compound, space group, system, method, conduction band minimum below the vacuum level [eV]
SrMn2F6 (strontium manganese fluoride), P-31m, "(10-11) face, film thickness 14.0 Å", DFT (r2SCAN), 2.24
MgCd4O5 (magnesium cadmium oxide), I4/mmm, "(110) face, film thickness 9.3 Å", DFT-LDA, 4.89